compound  space group  functional  principal refractive index at 589 nm (52° from b)  principal refractive index at 589 nm (43° from b)  principal refractive index at 589 nm (32° from a)
C15H11ClLiN3O4  P-1  r2SCAN+rVV10 shifted to the HSE06 gap  1.54  2.02  2.12